Calculated properties

When trigonal Mn<sub>3</sub>Sc<sub>4</sub>In<sub>6</sub>Al<sub>11</sub>O<sub>36</sub> [No. 150] is calculated with r2SCAN, the formation energy is -2.84 eV per atom. We ran r2SCAN on tetragonal SrTiC [No. 129] and found that its formation energy is -0.51 eV per atom. We ran r2SCAN on monoclinic Zr<sub>3</sub>Ti<sub>2</sub>Mn<sub>3</sub> [No. 5] (nonmagnetic calculation) and found that its formation energy is 0.08 eV per atom. When ScBe4C2N [R3m] is calculated with r2SCAN, the formation energy is -0.72 eV per atom. When monoclinic YCrNbO<sub>6</sub> [No. 7] is calculated with r²SCAN+U, the formation energy is -3.03 eV per atom. We ran r²SCAN+rVV10 on trigonal Pt<sub>2</sub>In<sub>2</sub>Te<sub>5</sub> [No. 156] and found that its formation energy is -0.41 eV per atom. When Hf3Zn2 [I4/mmm] is calculated with r2SCAN, the formation energy is -0.22 eV per atom. We ran r²SCAN+rVV10 on GeSe2 [C2/m] and found that its formation energy is -0.29 eV per atom. Experimentally, GeSe2 (phase not stated) has a formation enthalpy of -90 kJ/mol (298 K). We ran r2SCAN on orthorhombic LaScHfO<sub>5</sub> [No. 33] and found that its formation energy is -3.59 eV per atom. We ran r²SCAN+rVV10 on Gd2SnO5 [R3m] and found that its formation energy is -3.13 eV per atom. When rhombohedral BaGe<sub>2</sub>NbN<sub>5</sub> [No. 160] is calculated with r2SCAN, the formation energy is -0.57 eV per atom. We ran r2SCAN on orthorhombic Mg<sub>4</sub>Si [No. 47] and found that its formation energy is -0.05 eV per atom.